First-principles data

compound, symmetry, system, functional, result
WMoIr3Co3, P-6m2, "manganese dopant on a cobalt site (MnCo), site fraction 1/9", DFT (r2SCAN), mean density of states in a window of roughly ±0.4 eV centred on EF 0.591 states/eV per atom; near-EF spin polarization -6.41 %; net μ_spin per cell 12.94 μB; maximum local spin moment 3.426 μB
RuCu3Al6, P3m1, "indium dopant on an aluminum site (InAl) (site 1 of 6), site fraction 1/18", hybrid DFT (HSE06), mean density of states in a window of roughly ±0.4 eV centred on EF 0.178 states/eV per atom
Sr3HfFe2O9, P-3m1, -, DFT (PBEsol), mean density of states in a window of roughly ±0.4 eV centred on EF 0.294 states/eV per atom; near-EF spin polarization -19.82 %; maximum local spin moment 2.559 μB
W5MoIr5Cu, Pm, -, DFT (r2SCAN), mean density of states in a window of roughly ±0.4 eV centred on EF 0.565 states/eV per atom